DFT results

formula	space group	case	theory	result	lab value
IrPdSi2	Pmn21	-	HSE06	mean density of states in a window of roughly ±0.2 eV centred on E_F 0.110 states/eV per atom	-
ordered In₀.₅Al₀.₅N	#122	[001] axis strained by -1.5%, remaining dimensions unchanged	HSE06	calculated direct gap E_g,dir 2.601 eV	In0.5Al0.5N (alloy, wurtzite, P63mc): optical gap = 2.56 eV (film, sputtered on sapphire, degenerate n-type 10^20-10^21 cm-3, Burstein-Moss shifted)
CaLaAgGa	#216	at the lattice parameters of CaLaCuGa	HSE06	calculated energy band gap 0.00 eV	-
RuRh₃Al₄	#123	at the lattice parameters of RuCo₃Al₄	r2SCAN	lowest q = 0 optical phonon frequency ν_opt (minus sign if imaginary) 118.9 1/cm	-